Calculated properties

| compound | symmetry | case | theory | remark | result |
|---|---|---|---|---|---|
| TaN2F4 | P-1 | -3% uniaxial strain along [001] | rVV10 | - | average volume per atom 16.5 Å3/atom |
| ScZrAg4Ga2 | P-6m2 | - | HSE06 | - | computed energy band gap 0.00 eV |
| MnNi3S4 | P-43m | - | LDA | doubtful: it includes the strain energy of another functional's geometry | formation energy per atom -0.66 eV/atom |
| Sc2N | R-3m | - | HSE06+D3(BJ) | - | formation energy per atom -1.47 eV/atom |